Relaxed structures from a DFT study of Hf on Si's site at the 30° Shockley partial in Si (Fd-3m)

They can include metastable forms and reference structures, such as a clean host or a free molecule. Learned potentials proposed many of the starting structures, and made any amorphous part.

The defect in the perfect supercell (HfSi575, charge +2), relaxed in r2SCAN:
576
Lattice="20.0042 -18.8602 0 20.0042 18.8602 0 0 0 15.3993" pbc="T T T"
Si 20.008 -16.499 0
Si 22.23 -15.718 0.001
Si 15.561 -13.354 0
Si 22.228 -13.358 0
Si 17.784 -12.572 0.001
Si 24.45 -12.576 0.001
Si 11.116 -10.213 -0.001
Si 17.783 -10.214 -0.001
Si 24.45 -10.216 0
Si 13.338 -9.43 0
Si 20.005 -9.431 0
Si 26.672 -9.433 0.001
Si 13.338 -7.071 -0.001
Si 20.003 -7.072 -0.001
Si 26.637 -7.07 0.021
Si 8.894 -6.286 0
Si 15.559 -6.288 0
Si 22.223 -6.288 0
Si 28.847 -6.285 0.029
Si 8.895 -3.928 -0.001
Si 15.561 -3.929 -0.001
Si 22.227 -3.928 -0.001
Si 28.891 -3.922 -0.001
Si 35.57 -3.923 0.004
Si 4.449 -3.144 0
Si 11.116 -3.145 0
Si 17.783 -3.147 0
Si 24.449 -3.143 0.001
Si 31.099 -3.093 0.033
Si 4.449 -0.785 -0.001
Si 11.117 -0.786 -0.001
Si 17.785 -0.788 -0.001
Si 24.451 -0.783 -0.001
Si 37.793 -0.78 0
Si 31.105 -0.745 0.022
Si 0.006 0.001 0.002
Si 6.671 -0.003 0.001
Si 13.339 -0.003 0
Si 20.006 -0.002 0
Si 26.672 0.002 0.001
Si 33.343 0.006 0.002
Si 6.67 2.356 -0.001
Si 13.34 2.356 -0.002
Si 20.008 2.357 -0.001
Si 26.674 2.362 0
Si 33.343 2.365 0.001
Si 8.893 3.138 0.001
Si 15.563 3.135 0
Si 22.229 3.142 0
Si 28.894 3.15 0.001
Si 35.566 3.148 0.001
Si 8.892 5.495 -0.001
Si 15.565 5.493 -0.001
Si 22.23 5.502 -0.001
Si 28.896 5.508 -0.001
Si 11.115 6.28 0.001
Si 17.785 6.282 0.001
Si 24.452 6.287 0.001
Si 31.119 6.289 0.001
Si 11.114 8.639 0.003
Si 17.788 8.642 0
Si 24.453 8.647 -0.001
Si 13.355 9.376 0.024
Si 20.01 9.428 0.001
Si 26.675 9.432 0.001
Si 20.015 11.788 -0.001
Si 26.677 11.791 -0.001
Si 15.615 12.575 0.024
Si 22.235 12.573 0
Si 22.232 14.932 -0.001
Si 17.788 15.719 0.002
Si 13.449 11.709 0.169
Si 18.894 -15.717 1.926
Si 18.894 -13.358 1.925
Si 25.564 -13.359 1.924
Si 14.449 -12.571 1.926
Si 21.116 -12.575 1.926
Si 14.449 -10.213 1.924
Si 21.115 -10.216 1.924
Si 27.784 -10.217 1.924
Si 10.004 -9.429 1.925
Si 16.671 -9.43 1.925
Si 23.336 -9.432 1.926
Si 10.006 -7.07 1.923
Si 16.67 -7.071 1.924
Si 23.32 -7.073 1.932
Si 30.006 -7.076 1.925
Si 12.227 -6.287 1.924
Si 18.892 -6.289 1.925
Si 25.534 -6.287 1.939
Si 5.561 -3.927 1.924
Si 12.228 -3.928 1.924
Si 18.895 -3.93 1.923
Si 25.557 -3.926 1.927
Si 32.234 -3.922 1.926
Si 7.783 -3.144 1.925
Si 14.449 -3.145 1.925
Si 21.116 -3.145 1.925
Si 27.781 -3.14 1.927
Si 34.456 -3.14 1.928
Si 1.118 -0.783 1.925
Si 7.783 -0.786 1.924
Si 14.451 -0.787 1.923
Si 21.118 -0.785 1.924
Si 27.782 -0.778 1.927
Si 34.454 -0.78 1.925
Si 3.339 0 1.926
Si 10.005 -0.004 1.926
Si 16.673 -0.005 1.925
Si 23.339 0 1.925
Si 29.996 0.029 1.942
Si 36.677 0.001 1.926
Si 3.338 2.359 1.924
Si 10.005 2.354 1.924
Si 16.675 2.353 1.924
Si 23.341 2.359 1.924
Si 30.002 2.381 1.933
Si 36.676 2.361 1.925
Si 5.56 3.142 1.925
Si 12.228 3.137 1.926
Si 18.895 3.14 1.925
Si 25.562 3.145 1.926
Si 32.23 3.149 1.927
Si 12.229 5.495 1.925
Si 18.898 5.5 1.924
Si 25.564 5.504 1.924
Si 32.231 5.507 1.925
Si 7.782 6.284 1.925
Si 14.46 6.256 1.937
Si 21.119 6.285 1.925
Si 27.784 6.29 1.925
Si 14.464 8.605 1.942
Si 21.121 8.645 1.924
Si 27.786 8.649 1.924
Si 10.003 9.426 1.927
Si 16.677 9.426 1.926
Si 23.342 9.43 1.926
Si 16.714 11.789 1.942
Si 23.346 11.79 1.924
Si 18.926 12.573 1.938
Si 25.566 12.574 1.925
Si 18.902 14.934 1.926
Si 21.123 15.718 1.926
Si 32.228 -6.284 1.964
Si 20.007 -16.501 3.849
Si 15.56 -13.357 3.85
Si 22.229 -13.358 3.849
Si 24.451 -12.575 3.85
Si 11.115 -10.212 3.849
Si 17.782 -10.215 3.849
Si 24.45 -10.215 3.849
Si 26.672 -9.431 3.85
Si 13.337 -7.071 3.848
Si 26.669 -7.071 3.849
Si 8.896 -6.286 3.849
Si 15.557 -6.288 3.849
Si 28.893 -6.288 3.849
Si 8.895 -3.928 3.849
Si 15.56 -3.929 3.848
Si 28.896 -3.927 3.848
Si 11.117 -3.145 3.85
Si 17.783 -3.148 3.849
Si 4.451 -0.783 3.85
Si 11.117 -0.787 3.849
Si 17.785 -0.79 3.847
Si 37.79 -0.784 3.849
Si 20.006 -0.003 3.849
Si 6.672 2.359 3.849
Si 13.341 2.354 3.849
Si 20.008 2.357 3.848
Si 33.341 2.362 3.85
Si 8.894 3.141 3.85
Si 22.229 3.142 3.849
Si 8.894 5.501 3.849
Si 22.232 5.502 3.848
Si 11.117 6.283 3.85
Si 24.452 6.287 3.85
Si 11.117 8.642 3.849
Si 24.454 8.647 3.849
Si 13.34 9.425 3.849
Si 26.675 9.433 3.849
Si 26.68 11.792 3.847
Si 15.566 12.573 3.85
Si 22.235 14.933 3.85
Si 22.229 -15.718 3.85
Si 17.782 -12.574 3.851
Si 13.337 -9.429 3.85
Si 20.003 -9.432 3.851
Si 19.997 -7.073 3.852
Si 22.215 -6.288 3.856
Si 22.226 -3.928 3.85
Si 35.568 -3.927 3.85
Si 4.451 -3.143 3.851
Si 24.448 -3.142 3.852
Si 31.118 -3.139 3.85
Si 24.449 -0.782 3.851
Si 31.117 -0.777 3.85
Si 0.003 0 3.85
Si 6.673 -0.001 3.85
Si 13.339 -0.005 3.85
Si 26.67 0.003 3.853
Si 33.341 0.003 3.851
Si 26.673 2.363 3.851
Si 15.566 3.127 3.855
Si 35.564 3.144 3.851
Si 28.891 3.157 3.857
Si 15.57 5.483 3.858
Si 28.894 5.513 3.852
Si 17.787 6.281 3.852
Si 31.118 6.29 3.851
Si 17.789 8.642 3.85
Si 20.011 9.427 3.852
Si 13.34 11.789 3.868
Si 20.028 11.787 3.858
Si 22.244 12.573 3.855
Si 17.787 15.716 3.85
Si 18.894 -15.718 5.775
Si 18.894 -13.358 5.774
Si 25.564 -13.358 5.774
Si 14.448 -12.573 5.775
Si 21.116 -12.575 5.775
Si 14.448 -10.214 5.774
Si 21.116 -10.215 5.774
Si 27.786 -10.215 5.773
Si 10.004 -9.428 5.775
Si 16.669 -9.431 5.775
Si 23.338 -9.432 5.775
Si 10.006 -7.07 5.774
Si 16.665 -7.072 5.774
Si 23.335 -7.072 5.774
Si 30.007 -7.072 5.773
Si 12.227 -6.287 5.775
Si 18.884 -6.289 5.775
Si 25.558 -6.287 5.774
Si 32.229 -6.286 5.774
Si 5.564 -3.926 5.774
Si 12.228 -3.929 5.774
Si 18.893 -3.93 5.774
Si 25.562 -3.927 5.774
Si 32.23 -3.925 5.774
Si 7.785 -3.143 5.775
Si 14.449 -3.147 5.775
Si 21.114 -3.144 5.775
Si 27.785 -3.143 5.775
Si 34.454 -3.143 5.775
Si 1.116 -0.784 5.774
Si 7.785 -0.784 5.774
Si 14.451 -0.789 5.774
Si 21.116 -0.785 5.774
Si 27.784 -0.783 5.774
Si 34.454 -0.783 5.774
Si 3.338 0 5.775
Si 10.007 -0.002 5.775
Si 16.675 -0.013 5.775
Si 23.337 0.001 5.775
Si 30.006 0.005 5.775
Si 36.676 0 5.775
Si 16.68 2.343 5.773
Si 3.338 2.359 5.774
Si 10.007 2.357 5.774
Si 23.339 2.361 5.774
Si 30.006 2.365 5.774
Si 36.676 2.36 5.774
Si 5.56 3.142 5.775
Si 12.229 3.139 5.775
Si 18.897 3.138 5.775
Si 25.56 3.146 5.775
Si 32.229 3.146 5.775
Si 12.229 5.498 5.773
Si 18.901 5.498 5.774
Si 25.563 5.506 5.774
Si 32.23 5.505 5.774
Si 7.782 6.285 5.774
Si 14.453 6.28 5.774
Si 21.122 6.283 5.775
Si 27.782 6.297 5.775
Si 14.453 8.641 5.773
Si 21.124 8.643 5.774
Si 27.785 8.653 5.774
Si 10.004 9.428 5.774
Si 16.674 9.427 5.775
Si 23.345 9.429 5.775
Si 16.678 11.788 5.774
Si 23.358 11.789 5.774
Si 18.901 12.572 5.774
Si 25.574 12.575 5.775
Si 18.899 14.932 5.774
Si 21.121 15.716 5.775
Si 20.007 -16.501 7.699
Si 22.229 -15.718 7.7
Si 15.56 -13.357 7.699
Si 22.229 -13.358 7.698
Si 17.782 -12.574 7.7
Si 24.451 -12.575 7.699
Si 11.115 -10.212 7.699
Si 17.782 -10.215 7.698
Si 24.45 -10.215 7.698
Si 13.337 -9.429 7.7
Si 20.003 -9.432 7.699
Si 26.673 -9.431 7.699
Si 13.337 -7.071 7.699
Si 19.996 -7.073 7.695
Si 26.669 -7.071 7.697
Si 8.896 -6.286 7.701
Si 15.558 -6.288 7.701
Si 22.215 -6.288 7.693
Si 28.893 -6.288 7.699
Si 8.895 -3.928 7.699
Si 15.56 -3.929 7.699
Si 22.226 -3.928 7.697
Si 28.896 -3.927 7.7
Si 35.568 -3.928 7.697
Si 4.451 -3.143 7.7
Si 11.117 -3.145 7.7
Si 17.783 -3.148 7.701
Si 24.447 -3.142 7.698
Si 31.118 -3.139 7.7
Si 4.451 -0.783 7.698
Si 11.117 -0.787 7.698
Si 17.785 -0.79 7.7
Si 24.449 -0.782 7.697
Si 31.117 -0.778 7.698
Si 37.79 -0.784 7.699
Si 0.003 0 7.7
Si 6.673 -0.001 7.7
Si 13.339 -0.005 7.699
Si 20.006 -0.003 7.7
Si 26.67 0.003 7.698
Si 33.341 0.002 7.7
Si 6.672 2.358 7.698
Si 13.341 2.353 7.697
Si 20.008 2.357 7.7
Si 26.673 2.363 7.698
Si 33.342 2.362 7.699
Si 8.894 3.141 7.699
Si 15.566 3.127 7.694
Si 22.229 3.142 7.701
Si 35.564 3.144 7.7
Si 28.891 3.157 7.694
Si 8.894 5.5 7.698
Si 15.571 5.482 7.688
Si 22.231 5.502 7.7
Si 28.894 5.513 7.696
Si 11.117 6.282 7.699
Si 17.788 6.281 7.698
Si 24.452 6.287 7.701
Si 31.118 6.29 7.7
Si 11.117 8.642 7.696
Si 17.789 8.642 7.697
Si 24.455 8.647 7.7
Si 13.34 9.424 7.7
Si 20.011 9.427 7.698
Si 26.675 9.433 7.701
Si 13.34 11.788 7.677
Si 20.028 11.787 7.688
Si 26.68 11.792 7.701
Si 15.565 12.573 7.7
Si 22.244 12.573 7.695
Si 22.235 14.933 7.698
Si 17.787 15.716 7.7
Si 18.895 -15.717 9.624
Si 18.894 -13.358 9.623
Si 25.563 -13.359 9.623
Si 14.449 -12.571 9.624
Si 21.115 -12.575 9.624
Si 14.449 -10.213 9.623
Si 21.115 -10.216 9.623
Si 27.784 -10.217 9.622
Si 10.004 -9.429 9.626
Si 16.671 -9.43 9.625
Si 23.336 -9.432 9.623
Si 10.006 -7.07 9.625
Si 16.67 -7.071 9.624
Si 23.32 -7.073 9.615
Si 30.006 -7.077 9.622
Si 12.227 -6.287 9.626
Si 18.892 -6.289 9.625
Si 25.533 -6.286 9.608
Si 32.228 -6.286 9.584
Si 5.561 -3.927 9.624
Si 12.228 -3.928 9.624
Si 18.895 -3.93 9.624
Si 25.557 -3.926 9.621
Si 32.234 -3.923 9.622
Si 7.783 -3.145 9.625
Si 14.449 -3.146 9.625
Si 21.116 -3.145 9.624
Si 27.781 -3.14 9.623
Si 34.456 -3.141 9.622
Si 1.118 -0.783 9.623
Si 7.783 -0.786 9.623
Si 14.451 -0.787 9.624
Si 21.118 -0.785 9.624
Si 27.782 -0.779 9.621
Si 34.455 -0.781 9.623
Si 3.339 0 9.624
Si 10.005 -0.004 9.624
Si 16.673 -0.006 9.625
Si 23.339 0 9.625
Si 29.997 0.028 9.609
Si 36.677 0.001 9.625
Si 3.338 2.359 9.623
Si 10.005 2.354 9.623
Si 16.675 2.353 9.623
Si 23.341 2.359 9.624
Si 30.002 2.381 9.616
Si 36.677 2.36 9.623
Si 5.56 3.142 9.624
Si 12.228 3.136 9.623
Si 18.896 3.14 9.625
Si 25.562 3.145 9.625
Si 32.23 3.149 9.624
Si 12.229 5.494 9.621
Si 18.898 5.499 9.623
Si 25.564 5.504 9.624
Si 32.231 5.507 9.623
Si 7.781 6.283 9.624
Si 14.46 6.254 9.611
Si 21.119 6.285 9.625
Si 27.785 6.29 9.625
Si 14.465 8.604 9.604
Si 21.121 8.645 9.623
Si 27.787 8.649 9.624
Si 10.003 9.425 9.621
Si 16.677 9.425 9.623
Si 23.342 9.43 9.625
Si 16.715 11.788 9.604
Si 23.346 11.789 9.624
Si 18.926 12.573 9.611
Si 25.566 12.574 9.625
Si 18.903 14.933 9.622
Si 21.123 15.718 9.624
Si 13.453 11.703 11.371
Si 20.008 -16.499 11.548
Si 22.23 -15.718 11.549
Si 15.561 -13.354 11.548
Si 22.228 -13.358 11.547
Si 17.784 -12.572 11.549
Si 24.449 -12.577 11.549
Si 11.116 -10.213 11.549
Si 17.783 -10.213 11.548
Si 24.449 -10.216 11.547
Si 20.005 -9.431 11.549
Si 26.671 -9.433 11.548
Si 13.338 -7.071 11.549
Si 20.003 -7.072 11.549
Si 26.636 -7.07 11.526
Si 15.559 -6.288 11.55
Si 22.223 -6.288 11.549
Si 28.846 -6.285 11.519
Si 8.895 -3.928 11.549
Si 15.561 -3.929 11.549
Si 22.227 -3.928 11.548
Si 28.89 -3.923 11.549
Si 35.57 -3.924 11.544
Si 4.449 -3.144 11.55
Si 11.116 -3.145 11.55
Si 17.783 -3.147 11.55
Si 24.449 -3.143 11.549
Si 31.1 -3.094 11.519
Si 4.449 -0.785 11.549
Si 11.117 -0.786 11.549
Si 17.785 -0.788 11.549
Si 24.451 -0.783 11.549
Si 37.793 -0.78 11.548
Si 31.106 -0.745 11.527
Si 0.006 0.001 11.548
Si 6.671 -0.003 11.549
Si 13.339 -0.003 11.55
Si 20.006 -0.003 11.55
Si 26.672 0.002 11.549
Si 33.343 0.006 11.548
Si 6.67 2.356 11.548
Si 13.34 2.355 11.549
Si 20.007 2.357 11.549
Si 26.674 2.362 11.549
Si 33.343 2.365 11.548
Si 8.893 3.137 11.548
Si 15.563 3.135 11.55
Si 28.894 3.149 11.55
Si 35.566 3.148 11.549
Si 8.892 5.495 11.547
Si 15.565 5.493 11.547
Si 22.23 5.502 11.549
Si 28.896 5.508 11.549
Si 11.116 6.279 11.547
Si 17.786 6.282 11.549
Si 11.114 8.638 11.543
Si 17.789 8.641 11.547
Si 24.454 8.647 11.549
Si 13.355 9.372 11.524
Si 20.01 9.428 11.549
Si 20.015 11.788 11.547
Si 26.677 11.791 11.549
Si 15.616 12.575 11.525
Si 22.232 14.932 11.549
Si 17.788 15.718 11.548
Si 13.338 -9.43 11.55
Si 8.894 -6.287 11.55
Si 22.229 3.142 11.55
Si 24.452 6.287 11.55
Si 31.119 6.288 11.55
Si 26.675 9.432 11.55
Si 22.235 12.573 11.55
Si 18.903 -15.707 13.475
Si 25.55 -13.375 13.473
Si 18.899 -13.35 13.473
Si 14.449 -12.573 13.475
Si 21.12 -12.571 13.475
Si 27.762 -10.253 13.473
Si 14.449 -10.214 13.474
Si 21.119 -10.212 13.473
Si 10.004 -9.429 13.475
Si 16.671 -9.431 13.475
Si 23.34 -9.43 13.474
Si 29.792 -7.152 13.473
Si 10.006 -7.07 13.474
Si 16.67 -7.072 13.473
Si 23.336 -7.07 13.473
Si 12.227 -6.287 13.475
Si 18.891 -6.289 13.474
Si 25.557 -6.286 13.474
Hf 32.225 -6.274 13.468
Si 5.561 -3.927 13.474
Si 12.228 -3.929 13.473
Si 18.895 -3.93 13.473
Si 25.559 -3.927 13.473
Si 32.233 -3.686 13.475
Si 7.783 -3.144 13.475
Si 14.449 -3.146 13.475
Si 21.116 -3.145 13.475
Si 27.78 -3.14 13.475
Si 34.493 -3.095 13.475
Si 1.113 -0.787 13.473
Si 7.783 -0.785 13.473
Si 14.451 -0.787 13.473
Si 21.118 -0.785 13.473
Si 27.784 -0.78 13.474
Si 34.481 -0.746 13.474
Si 3.334 -0.006 13.475
Si 10.005 -0.002 13.475
Si 16.673 -0.006 13.475
Si 23.339 0 13.475
Si 30.005 0.007 13.475
Si 36.697 0.026 13.475
Si 3.332 2.352 13.473
Si 10.006 2.357 13.473
Si 16.675 2.352 13.473
Si 23.34 2.359 13.474
Si 30.006 2.366 13.474
Si 36.687 2.379 13.474
Si 5.552 3.13 13.475
Si 12.228 3.14 13.474
Si 18.896 3.14 13.475
Si 25.562 3.145 13.475
Si 32.23 3.146 13.475
Si 12.229 5.499 13.473
Si 18.897 5.499 13.473
Si 25.563 5.504 13.474
Si 32.231 5.505 13.474
Si 7.765 6.257 13.474
Si 14.454 6.278 13.474
Si 21.119 6.285 13.475
Si 27.784 6.291 13.475
Si 14.458 8.635 13.473
Si 21.121 8.645 13.474
Si 27.786 8.649 13.474
Si 9.974 9.377 13.473
Si 16.678 9.424 13.474
Si 23.342 9.43 13.475
Si 16.682 11.783 13.474
Si 23.347 11.789 13.473
Si 18.902 12.57 13.474
Si 25.567 12.574 13.475
Si 18.896 14.931 13.473
Si 21.118 15.714 13.475
